Q: What does r2SCAN give for a Ga atom (with a share of the trapped electrons; neighbours O at 1.88, 1.93 and 1.97 Å; nearest metal Ga at 3.12 Å; 1.76 Å from the defect) at an O vacancy (charge 0; the missing O was bonded to 1 In and 3 Ga; nearest metals Ga at 1.8 Å, Ga at 2.3 Å, Ga at 2.3 Å, In at 2.4 Å and Ga at 3.6 Å) in amorphous InGaZnO4 (remark: not checked against measurements; a learned potential made the glass; it may ionize in a larger cell; with the core hole its sign may differ)?
A: The initial-state Ga 1s binding-energy shift (relative to its element's mean in the defect-free film) is -0.20 eV and the initial-state Ga 1s binding-energy shift (relative to the same atom without the defect) is -0.31 eV.